First-principles data

With r²SCAN, we obtain for TiMo4RuAs4 (P4/m) a net magnetization of 0.29 μB per atom.
Calculations on Ba2CoPtO6 (Amm2) with r²SCAN+U yield a theoretical density of 7.49 g/cc, an energy relative to the most stable decomposition products of 72 meV atom⁻¹ and a N(EF) of 0.48 per eV per atom.
Calculations on Zr2Ni (Fddd) with GGA-PBE yield a net magnetization of 0.00 μB per atom.
Calculations on ScPt3B (P4mm) with r²SCAN yield an atomic volume of 15.0 Å³ per atom.
Calculations on KIrS2 (R-3m) with r²SCAN+rVV10 yield an E_form of -0.88 eV per atom.
Calculations on CsSbO3 (R-3) with r²SCAN yield an E_form of -1.71 eV per atom.
Calculations on MnSbO3 (C2/c) with GGA-PBE yield a maximum magnetic moment on an individual atom of 3.44 μB, a saturation magnetization of 0.72 T, an unsigned degree of spin polarisation at EF of 100 % and an energy of the lowest non-ferromagnetic order relative to the ferromagnetic state of 12 meV per magnetic atom.
With r²SCAN, we obtain for Na3Si5B3O16 (P63) a net magnetization of 0.00 μB per atom.
With r²SCAN+U, we obtain for NaFeF4 (I41md) a maximum altermagnetic spin splitting of 0.28 eV, a mean altermagnetic spin-splitting energy ⟨ΔE⟩ of 0.046 eV and an altermagnetic (AM) stabilisation energy ΔE = min(E_non-AM) − min(EAM) of 18.3 meV per magnetic atom.
Calculations on AgBaLaTe3 (Cmcm) with HSE yield a calculated direct band gap of 1.86 eV.
Calculations on CeHf2O6 (P42/mnm) with GGA-PBE yield a theoretical density of 7.90 g/cc, an energy relative to the most stable decomposition products of 82 meV atom⁻¹ and an atomisation energy per atom of 7.36 eV per atom.
Calculations on AcMnGe (I41md) with r²SCAN with spin-orbit coupling, self-consistent yield a K (self-consistent r2SCAN+SOC) of 0.42 MJ/m³ and a MCA energy per magnetic atom calculated self-consistently with r²SCAN of 0.205 meV.
Calculations on CsKPd2F6 (Fm-3m) with HSE yield a calculated direct band gap of 4.02 eV and a theoretical density of 5.04 g/cc.
With r²SCAN+U, we obtain for K2CoGaO4 (C2) a net magnetization of 0.00 μB per atom.
With r²SCAN, we obtain for Li2AcSi2 (I4/mmm) an atomic volume of 21.4 Å³ per atom.
With HSE06+D3, we obtain for SO3I2Cl (P-1) an atomic volume of 22.8 Å³ per atom.